Q: What does DFT-r2SCAN give for Br on O's site in α-Al2O3 (R-3c) (charge +1, atom: Al with 5 O at 1.75 to 2.10 Å and 1 Br at 2.31 Å, 2.3 Å from the defect)?
A: The ground-state partial charge on aluminum from Bader analysis is 2.49 e and the Al Bader charge variation ΔQ with respect to the perfect lattice is -0.02 e.